Calculated properties

## zinc-blende gallium(III) arsenide [F-43m], Si_{Ga}-O_{As} pair, charge -1, spin 1/2, about Cs symmetry, nucleus: As with 4 Ga at 2.44 to 2.68 Å, 2.68 Å from the atom with the most spin, mean of 2 alike
PBEsol on HSE06 geometries results
remark: this charge is never the stable one; not a gapped ground state in this method; the isotropic part lacks core polarization; in a test radical the isotropic part was over 25% off the all-electron value
⁷⁵As isotropic hyperfine coupling constant a_iso: 199 MHz
⁷⁵As anisotropic HFCC (A∥ − A_iso)/2: 8.55 MHz